DFT results

GGA-PBEsol predicts that the band of the Hf-N stretch of N bonded to two C and Hf (mixed with the N-C stretch of CH3 bonded to N; one mode per cell) at the reacting site before the step (O)2Hf(NEtMe)2* + H2O → (O)2Hf(NEtMe)(OH)* + HNEtMe (earlier: Hf(NEtMe)4 binds at O-H and loses NEtMe as HNEtMe, then the grafted group loses NEtMe as HNEtMe to another O-H) on amorphous SiO2 slab bearing 4.1 OH per square nanometer of surface (1.5 nm² per periodic cell) (remark: not checked against measurements; one small patch, and a learned potential made the glass) has an IR intensity per cell with the field normal to the surface of 12 km/mol.